* Sn$_{2}$Se$_{3}$ (tin sesquiselenide) (R-3m, no. 166), 2D slab, thickness 1 layer: PBEsol+D3(BJ) DOS within ~0.2 eV of E$_{F}$ 0.397 states/eV per atom
* MnFe$_{2}$Ga (110) (Fm-3m, no. 225), 4.0 Å thick film: PBEsol+SOC (remark: not the ground state; doubtful: the run may have ended in a false, metastable or unconverged electronic or spin state) DOS within ~0.2 eV of E$_{F}$ 1.415 states/eV per atom, largest single-site spin moment (m$_{max}$) 1.601 μ_B
* hexagonal zirconium monoxide (10-11), 10.4 Å thick film: HSE06 DOS within ~0.2 eV of E$_{F}$ 0.139 states/eV per atom
* SrAu3Sn3 (Pmmn), (001) surface, 9.5 Å film: r²SCAN+SOC (remark: doubtful) DOS within ~0.2 eV of E$_{F}$ 0.313 states/eV per atom